According to SevenNet-0 (machine-learned potential), RhAg3Cu4 (P2/m) has a bulk modulus K of 121 GPa.
According to HSE06, Sc4RuRh (I422) (at 4 GPa) has a bulk modulus K of 116 GPa.
At the PBEsol level, ordered Mg0.5Hg0.25Zn0.25Se0.25Te0.75 (Pmm2) shows a bulk modulus K of 43 GPa.
At the PET-OMat-S (machine-learned potential) level, YZn4Ga (Cmmm) shows a bulk modulus K of 73 GPa.
According to PET-MAD-S 1.6 (machine-learned potential), Ag12Sn3Au (Fmm2) has a bulk modulus K of 81 GPa.
At the PET-OMat-S (machine-learned potential) level, RhFeP2 (P2_1/m) shows a bulk modulus K of 198 GPa.
According to r2SCAN, manganese mononitride (MnN) (I4/mmm) has a bulk modulus K of 200 GPa.
At the SevenNet-0 (machine-learned potential) level, LuMoFe (Imma) shows a bulk modulus K of 124 GPa.
According to PET-OMat-S (machine-learned potential), RhCoAl2 (Pm-3m) has a bulk modulus K of 180 GPa.
According to SevenNet-l3i5 (machine-learned potential), Co2PtPd (P4/mmm) has a bulk modulus K of 189 GPa.
At the PET-OMat-S (machine-learned potential) level, Ag2CuIn2 (C2/m) shows a bulk modulus K of 65 GPa.
At the r2SCAN level, V2Mn3CoSn2 (R3m) shows a bulk modulus K of 217 GPa.
At the PBEsol level, ordered AgZnAl0.5Ga0.5Te3 (P1) shows a bulk modulus K of 49 GPa.
At the PET-OMat-S (machine-learned potential) level, CoNi2Pd2Cu3 (P4mm) shows a bulk modulus K of 163 GPa.
At the LDA level, PbGeBr4 (C2/m) shows a bulk modulus K of 22 GPa.
According to r2SCAN, AuPbTeF (P4/nmm) has a bulk modulus K of 62 GPa.
At the PBEsol level, LaIr2Al2 (I4/mmm) shows a bulk modulus K of 126 GPa.
According to HSE06, Mg5RhZn (P4/mmm) has a bulk modulus K of 53 GPa.
According to PET-MAD-S 1.6 (machine-learned potential), CdHg5SSe5 (P3m1) has a bulk modulus K of 48 GPa.
At the MACE-MPA-0 (machine-learned potential) level, Pd6Au5Cd (P2/m) shows a bulk modulus K of 135 GPa.
At the r2SCAN level, LaLuSi2 (Amm2) shows a bulk modulus K of 81 GPa.
According to PBEsol, ZrTa2Fe3 (P4/mmm) has a bulk modulus K of 208 GPa.
According to PBEsol, Cd2HgSe2Te (P3m1) has a bulk modulus K of 48 GPa.
According to PBEsol, ordered Mg0.4Cd0.2Zn0.4O (I-4m2) has a bulk modulus K of 127 GPa.